At the GGA-PBEsol level, a (010)-oriented surface of V2NiS4 (C2/m) (film 6.3 angstroms in thickness) shows an E_vac − EF of 5.1 eV.

At the r²SCAN level, a copper-on-magnesium substitution in monoclinic WMgO4 (sublattice concentration 1/4) shows a total spin magnetic moment of the cell of 1 Bohr magnetons and a highest spin moment of any atom of 0.723 Bohr magnetons.

At the r²SCAN level, Al2Ni3Co2 (C2/m) shows a magnetic moment per atom of 0.6 μB per atom.

According to GGA-PBEsol, the (001) surface of Ba2In2O5 (C2/m) (5.9 Å film) has an electron affinity of 3.9 eV.